Computed values

We ran transition-state theory on r2SCAN+rVV10 on the reaction Mo(NtBu)2(NMe2)2 → Mo(NtBu)(NMe2)2* + NtBu* (Mo(NtBu)2(NMe2)2 = bis(tert-butylimido)bis(dimethylamido)molybdenum) at a full inhibitor layer of ethanol (bound by EtOH → C2H5O* + ½ H2; 6.7 per nm²), less one molecule per cell, on clean tungsten (110) surface (1.48 nm² surface unit cell, gas-phase pressure of 10 Pa) (remark: not checked against measurements; from a constrained structure, not a true saddle; its electronic state is in doubt; the reference layer relaxed to a lower form; with estimated vibrations) and found that its log10 of the prefactor of the reaction from the adsorbed state in s⁻¹ (250 °C) is 9.2 and its log10 of the rate constant of the reaction from the adsorbed state in s⁻¹ (250 °C) is -47.5.

When the reaction [C4H9S]* + HfCp(NMe2)3 → NMe2* + [C4H9S]Hf(C5H5)(NMe2)2 (HfCp(NMe2)3 = (cyclopentadienyl)tris(dimethylamido)hafnium) at a full inhibitor layer of butanethiol (bound by BuSH → C4H9S* + ½ H2; 5.7 per nm²), less one molecule per cell, on clean ruthenium (0001) surface (1.57 nm² surface unit cell, gas-phase pressure of 10 Pa) is calculated with transition-state theory on r2SCAN+rVV10 (remark: not checked against measurements; from a constrained structure, not a true saddle; with estimated vibrations), the log10 of the prefactor of the reaction from the adsorbed state in s⁻¹ (250 °C) is 8.4 and the log10 of the rate constant of the reaction from the adsorbed state in s⁻¹ (250 °C) is -38.5.